* CeGeOSe₂ (P2₁/m): r2SCAN density of states at the Fermi level 0.76 per eV per atom
* Hf₂CoGa₃ (Cm): r2SCAN density of states at the Fermi level 0.43 per eV per atom
* ordered SrPt₂Sn₀.₅Si₁.₅ (P4̄m2): r2SCAN density of states at the Fermi level 0.39 per eV per atom
* CoNi₄Zn₅ (P4/mmm): r2SCAN density of states at the Fermi level 0.31 per eV per atom